When half-Heusler HoPtSb is calculated with DFT (r2SCAN), the electron effective mass m* is 0.07 m₀.
We ran DFT (r2SCAN) on tetragonal F₄HgNa₂ (No. 141) and found that its electron effective mass m* is 0.58 m₀.
We ran DFT (r2SCAN) on Ba2InF7 (P21/c) and found that its electron effective mass m* is 0.63 m₀.
We ran r2SCAN+U on triclinic MgO₁₂V₅ (No. 1) and found that its electron effective mass m* is 4.80 m₀.
When orthorhombic ordered FrBr₀.₈Cl₀.₂ (No. 71) is calculated with r2SCAN+rVV10, the electron effective mass m* is 0.34 m₀.
When trigonal CaF₆GaIn (No. 149) is calculated with DFT (r2SCAN), the electron effective mass m* is 0.66 m₀.
When inverse perovskite BaF₃Li is calculated with DFT (r2SCAN), the electron effective mass m* is 0.61 m₀.
We ran DFT (r2SCAN) on orthorhombic BaO₄Tm₂ (No. 62) and found that its electron effective mass m* is 0.62 m₀.
When triclinic C₁₄H₁₈Br₂HgN₂ (No. 2) is calculated with r2SCAN+rVV10, the electron effective mass m* is 2.40 m₀.
We ran r2SCAN+rVV10 on monoclinic ordered BeBr₁.₅Cl₀.₅ (No. 8) and found that its electron effective mass m* is 0.57 m₀.
We ran DFT (r2SCAN) on triclinic O₁₂Pu₃Rb₂Sr (No. 2) and found that its electron effective mass m* is 7.70 m₀.
When triclinic MoO₄Zn (No. 2) is calculated with DFT (r2SCAN), the electron effective mass m* is 5.30 m₀.